First-principles data

r²SCAN+D3(BJ) predicts that Mo2ReS4Se2 (space group Cm) (-0.75% biaxial strain in the (001) plane) has a distance from selenium to the furthest atom in its first coordination sphere of 2.534 Å and a (001) out-of-plane strain of 0.258 %.
r2SCAN meta-GGA predicts that Cu3AsS2Se2 (space group Fmm2) ((100) in-plane biaxial strain of +0.8%) has a distance from selenium to the furthest atom in its first coordination sphere of 2.429 Å and a (100) out-of-plane strain of -0.668 %.
HSE06+D3 gives Hf2TiSe6 (space group C2/m) (-0.5% uniaxial strain along [010]) a distance from selenium to the furthest atom in its first coordination sphere of 2.670 Å and a strain averaged over the two transverse directions of 0.063 %.
HSE06 hybrid DFT gives CdSnMg2Se4 (space group C2/m) ((010) in-plane biaxial strain of -1.5%) a distance from selenium to the furthest atom in its first coordination sphere of 2.953 Å and a (010) out-of-plane strain of 1.236 %.
HSE06 hybrid DFT gives CuBSSe (space group Cc) ((100) in-plane biaxial strain of +1.6%) a distance from selenium to the furthest atom in its first coordination sphere of 2.090 Å and a (100) out-of-plane strain of -0.927 %.
r2SCAN meta-GGA predicts that V2Cu6S4TeSe3 (space group Cm) ((001) in-plane biaxial strain of +0.5%) has a distance from selenium to the furthest atom in its first coordination sphere of 2.437 Å and a (001) out-of-plane strain of -0.391 %.
r²SCAN+D3(BJ) predicts that Nb2PtSe6 (space group C2/m) ((010) in-plane biaxial strain of -0.8%) has a distance from selenium to the furthest atom in its first coordination sphere of 2.729 Å and a (010) out-of-plane strain of 0.236 %.
r²SCAN+rVV10 predicts that Ge3Se2S (space group Amm2) ((001) in-plane biaxial strain of +1.6%) has a distance from selenium to the furthest atom in its first coordination sphere of 2.767 Å and a (001) out-of-plane strain of -1.076 %.